Computed values

Formula  Space group  System  Theory  Remark  Result
Hg2Zn3Se4Te  R3m  at 4 GPa  r²SCAN  -  volume 24.9 A^3/atom
BiGaO3  #8  at 6 GPa  PBEsol  doubtful: two programs disagree under PBEsol  static dielectric constant 98.1
IrB  Pnma  -  PBEsol  -  electron-phonon coupling constant λ 0.150; electronic MFP λ_e (T = 300 K) 29.62 nm
Na2CdZn3AlGaSe8  #1  -  MACE-MPA-0 (machine-learned potential)  -  enthalpy of formation -0.81 eV/atom